[PBEsol at r²SCAN's lattice] m-HfO2, pair made of a Ca substitutional on Hf and a S substitutional on O (Ca_Hf–S_O), charge +2, at a 3-fold site of O, C1 symmetry: mean distance from S to 2 O neighbours (for the defect's S) = 1.669 Å